First-principles data

Experimentally, NbO2F (cubic, Pm-3m) has a density of 4 g/cm³ (298 K). According to r2SCAN+rVV10, monoclinic niobium dioxyfluoride (Cc, No. 9) has a D_calc of 4.31 g cm⁻³ and a cohesive energy per atom of 6.32 eV atom⁻¹.
According to r2SCAN+D4, (NF3)(BrF5) (Cmc21) has a D_calc of 2.84 g cm⁻³ and an energy relative to competing phases of 8 meV/atom.
At the r2SCAN+rVV10 level, Hg5Cl4 (C2/m) shows a D_calc of 7.95 g cm⁻³, an energy relative to competing phases of 14 meV/atom and a cohesive energy per atom of 1.64 eV atom⁻¹.
According to r2SCAN+rVV10, cubic Cs2NaIrF6 (Fm-3m, No. 225) has a D_calc of 6.06 g cm⁻³, an energy relative to competing phases of -21 meV/atom and a cohesive energy per atom of 4.15 eV atom⁻¹.
According to r²SCAN, Na5YW4O16 (I41/a) has a D_calc of 5.55 g cm⁻³, an energy relative to competing phases of 23 meV/atom and a cohesive energy per atom of 5.84 eV atom⁻¹.
In the lab, LaCrO3 (Pnma) shows a density of 6.7 g/cm³. At the r2SCAN+U level, orthorhombic lanthanum chromite (Pnma, No. 62) shows a D_calc of 6.73 g cm⁻³ and an energy relative to competing phases of -127 meV/atom.
According to r2SCAN+rVV10, cubic BeAlB (F-43m, No. 216) has a D_calc of 2.57 g cm⁻³, a cohesive energy per atom of 4.73 eV atom⁻¹ and a DOS at EF of 0.015 per eV per atom.
According to GGA-PBEsol, B2 ScPt has a D_calc of 11.51 g cm⁻³ and a DOS at EF of 0.63 per eV per atom.
According to r2SCAN+rVV10, triclinic TlSeCl (P1, No. 1) has a D_calc of 6.09 g cm⁻³ and a cohesive energy per atom of 2.90 eV atom⁻¹.
At the r²SCAN level, hexagonal ThBeSi (P6_3/mmc, No. 194) shows a D_calc of 7.81 g cm⁻³, an energy relative to competing phases of -123 meV/atom, a cohesive energy per atom of 5.49 eV atom⁻¹ and a DOS at EF of 0.19 per eV per atom.
According to r²SCAN, monoclinic Bi2CdS4 (C2/m, No. 12) has a D_calc of 6.21 g cm⁻³ and a cohesive energy per atom of 3.03 eV atom⁻¹.
At the r²SCAN level, trigonal Ca2MgTl3 (P-3m1, No. 164) shows a D_calc of 7.36 g cm⁻³, an energy relative to competing phases of 13 meV/atom, a cohesive energy per atom of 2.40 eV atom⁻¹ and a DOS at EF of 0.42 per eV per atom.